Simulation summary

Crystal & Case & Theory & Remark & Vacuum potential energy step change from the unmodified surface, relative to the deep-slab potential [eV] \\
\hline
fluorinated m-ZrO$_2$(001) (7.5 bridging F nm⁻²) after exchange of 1.9 O nm⁻² for 2 F apiece & 1.07 nm² cell & HSE06//r2SCAN+rVV10 & a rebuilt layer, which a real surface needn't reach & 0.67 \\
initially bare rutile SnO2(110), after replacing 3.1 O per nm² by 2 F each & 1.29 nm² cell & rev-vdW-DF2//r2SCAN+rVV10 & sensitive to the slab's thickness & 1.13 \\
Ge(111):H with one H on every top-layer Ge atom, after uptake of 4.8 HCl per nm² & 1.25 nm² cell & r2SCAN+rVV10 & a rebuilt layer, which a real surface needn't reach; this method missed its lab check on level shifts & 0.77 \\
initially bare (111) surface of Cu$_2$O after replacing 0.8 O per nm² with 2 Cl each & 1.24 nm² cell & RPBE//r2SCAN+rVV10 & a rebuilt layer, which a real surface needn't reach; its electronic state is in doubt & 0.33 \\
(1-102) surface of α-Al$_2$O$_3$ with 12.3 HF per nm² adsorbed on the clean surface & 1.22 nm² cell & r2SCAN+rVV10 & a rebuilt layer, which a real surface needn't reach & 1.28 \\
Si(111)-(2×2) with adatoms and rest atoms and 5.9 HBr nm⁻² adsorbed on the initially clean surface & 1.53 nm² cell & HSE06//r2SCAN+rVV10 & a rebuilt layer, which a real surface needn't reach; r2SCAN+rVV10 missed its lab check on level shifts & 0.55 \\
hydroxylated, reconstructed SrO-terminated (001) surface of tetragonal SrTiO$_3$, with OH bridging two Sr and lattice OH, after replacing 5.0 OH per nm² by Cl & 1.21 nm² cell & rev-vdW-DF2//r2SCAN+rVV10 & a rebuilt layer, which a real surface needn't reach & 1.69 \\
initially bare bixbyite Y$_2$O$_3$(111) after replacing 0.5 O per nm² with S & 1.94 nm² cell & RPBE//r2SCAN+rVV10 & - & 0.33 \\